Computed values

cleavage of N₂H₄* to 2 NH₂* on Mo(110) at 2.3 EtCp nm⁻² precoverage, supercell area of 1.75 nm² | RPBE//rev-vdW-DF2 | forward barrier E_a,fwd, referenced to the adsorbed reactant 0.76 eV | E_a,rev (from separately adsorbed products) 2.83 eV
SiH(CH₃)₃* → Si(CH₃)₃* + H* on Ir(111) at an hfac precoverage of 1.9 nm⁻², 1.61 nm² cell, hfac: hexafluoroacetylacetonate | r²SCAN+rVV10//rev-vdW-DF2 (remark: the same calculation in rev-vdW-DF2 missed its lab check on clean surfaces' barriers; the top lies below the separated reactants or products) | forward barrier E_a,fwd, referenced to the adsorbed reactant -0.03 eV
reaction Hf(MeCp)(CH3)* → Hf(CH3)* + (MeCp)* on Hf/N-terminated HfN(100) | rev-vdW-DF2 (remark: this method missed its lab check; DFT didn't follow the whole path) | forward barrier E_a,fwd, referenced to the adsorbed reactant 1.69 eV
reaction Ru(dmbd)(CO)3* → Ru(CH3C(CH2)C(CH2)CH2)(CO)3* + H* on Ru(10-15) precovered with 5.9 O per nm², 1.69 nm² cell, dmbd: 2,3-dimethylbutadiene | optB88-vdW//rev-vdW-DF2 (remark: the same calculation in rev-vdW-DF2 missed its lab check on clean surfaces' barriers; the barrier may be too high, as the path starts above the reactants' lowest state; the layer rearranges into a higher form than its reference, and a lower one may exist; the search may have missed a lower arrangement of the layer) | forward barrier E_a,fwd, referenced to the adsorbed reactant 1.29 eV | TS energy vs. gas-phase reactant -1.84 eV
the reaction Si3H8* → SiH3SiHSiH3* + H* on Si-terminated tetragonal WSi2(112) precovered with 6.4 Br per nm², 1.24 nm² cell | optB88-vdW//rev-vdW-DF2 (remark: the same calculation in rev-vdW-DF2 missed its lab check on clean surfaces' barriers; the surface itself rearranges; the layer has a lower arrangement that the search missed; the layer rearranges into a higher form than its reference, and a lower one may exist) | forward barrier E_a,fwd, referenced to the adsorbed reactant 1.15 eV
the reaction cyclo[C(CH2CH3)CH2CH2CH2CH2]* → cyclo[C(CH2CH3)CH2CH2CH2CH]* + H* on Al-terminated NiAl(100) | r²SCAN+rVV10//rev-vdW-DF2 (remark: the same calculation in rev-vdW-DF2 missed its lab check) | forward barrier E_a,fwd, referenced to the adsorbed reactant 1.08 eV
the reaction CoH(PF3)* → CoH* + PF3* on Co/Si-terminated CoSi2(110) | r²SCAN+rVV10//rev-vdW-DF2 (remark: the same calculation in rev-vdW-DF2 missed its lab check) | forward barrier E_a,fwd, referenced to the adsorbed reactant 0.46 eV
loss of one O atom from adsorbed HCHO to the surface, forming CH₂* and O*, on Al-terminated Ni₂Al₃(101̄1) | rev-vdW-DF2 (remark: this method missed its lab check) | forward barrier E_a,fwd, referenced to the adsorbed reactant 0.85 eV | TS energy vs. gas-phase reactant -1.76 eV